Crystal & Symmetry & Method & Mass per unit volume [g/cc] \\
\hline
CaFe4Ge6 & I-42m & r2SCAN & 6.70 \\
monoclinic La$_{10}$GaSi$_5$ & C2 & r2SCAN & 5.78 \\
O2RuF5 & Immm, no. 71 & r2SCAN+rVV10 & 3.17 \\
In3Ga12Al & P4/mmm & r2SCAN & 6.36 \\
orthorhombic La$_2$InGaSe$_5$ & Cmc2$_1$ & r2SCAN+rVV10 & 5.63 \\